Q: What does LDA give for Cd substituting for Cu in Au3Cu (space group P4/mmm) (1 in 8) (remark: doubtful: it includes the strain energy of another functional's geometry)?
A: The substitution energy E_sub is -0.04 eV.

Q: What does LDA give for monoclinic In₃GaTe₂Se₂ (space group Cm)?
A: The modulus of rigidity (Hill average) is 14.62 GPa, the aggregate Young's modulus Y (VRH) is 37.20 GPa and the VRH Poisson's ratio is 0.272.

Measurements on bulk In2S3 (β, I41/amd) find a smallest direct gap of 2.03 eV (300 K, optical).
Task: estimate the HSE06 result for the (11-20) surface of In2S3 (space group R-3) (6.5 Å film).
Answer: theoretical direct band gap 2.800 eV

Task: estimate the PBEsol result for a (112̄0)-oriented surface of trigonal Si₂GeSn (space group P3m1) (hydrogen-terminated film, 8.1 Å thick).
Answer: centre-to-centre vertical distance between the film's highest and lowest atoms other than hydrogen 6.425 Å and minimum interatomic distance excluding H atoms 2.358 Å

Task: estimate the EAM (force field) result for a (010)-oriented surface of orthorhombic CoNi₂Al₃ (space group Cmmm) (slab thickness = 18.4 Å).
Answer: specific surface energy 1.18 J m⁻²

Task: estimate the PBE+rVV10L result for a (001)-oriented slab of titanium disilicide (thickness of about 7 Å, with substitution of the outermost Si by Mo).
Answer: workfunction 4.81 eV

Q: What does PBE give for orthorhombic KMg₃ZnAsO₃ (space group Amm2) (remark: doubtful: the cell and its end members may not have kept one structure)?
A: The ΔE_mix vs. P6̄m2 KZn₄AsO₃ and P6̄m2 KMg₄AsO₃ is -23.44 meV per atom.

Task: estimate the r2SCAN result for Ga substituting for Si (site 1 of 5) in monoclinic GeSi₉ (space group Cm) (1 out of 27) (remark: doubtful: it includes the strain energy of another functional's geometry).
Answer: substitution energy E_sub 0.64 eV

Q: What does PBE give for HfNbMo2Co4Si4 (space group Pm)?
A: The formation enthalpy is -0.66 eV atom⁻¹.

Task: estimate the PBEsol result for a freestanding sheet of WPCl (remark: doubtful).
Answer: electron affinity 5.57 eV

Q: What does PET-MAD-S 1.6 (machine-learned potential) give for orthorhombic Zr₂NbCN₂ (space group Imm2)?
A: The V/N is 12.0 Å³/atom.

Task: estimate the rev-vdW-DF2 result for neutral antisite W on the Mo sublattice (site 1 of 3) in orthorhombic WMo₃S₈ (space group Pmm2) (pure-element reservoirs, 24-atom supercell).
Answer: defect formation energy 0.19 eV